Calculated properties

formula	system	functional	remark	energy change on adsorption of the intact molecule (negative if bound) [eV]
a-Ta2O5 with an OH site density of 4.7 sites/nm²	tetrakis(dimethylamido)hafnium adsorbed on a full inhibitor layer of acetic acid (bound by AcOH + OH* → C2H3O2* + H2O; 3.9 per nm²), simulation cell cross-section 1.27 nm²	HSE06-D3(BJ)//r2SCAN+rVV10	not checked against measurements; one patch of a glass that a learned potential made; the slab has a lower form	-1.19